Formula  Symmetry  Theory  Bulk modulus K [GPa]
HgTeSeS  C2/m  rVV10  33
BiHg₂Ba₄AsSb₂  Pm  GGA-PBEsol  33
HfNb3C2N2  P3m1  GGA-PBEsol  287
Al₂GaIn₂Sb₅  R3m  GGA-PBEsol  48
CdPb₄Te₅  I4/mmm  MACE-MPA-0 (machine-learned potential)  38
Ca₈SeSTe₆  Pmm2  GGA-PBEsol  33
GaMoW  I4mm  HSE06  227
Al₄PBiSb₂  R3m  PET-MAD-S 1.6 (machine-learned potential)  55